At the r2SCAN+rVV10 level, the band of the C-C stretch of CH3 bonded to C (mixed with the torsion of OH bonded to Si; the lower in wavenumber of 2 such; one mode per cell) at the reacting site after the step O-HfCl3* + tBuOH → O-HfCl2(OtBu)* + HCl (earlier: HfCl4 binds at O-H and loses Cl as HCl) on α-cristobalite SiO2(101) with 4.9 single silanols per nm² (1.6 nm² cell) (remark: the product may have lower forms) shows an average length of the stretching bonds of 1.522 angstrom, a bond-projected interatomic force constant in Cartesian coordinates of 17.6 eV/Å² and a band composition (share of the assigned motion) of 45 %.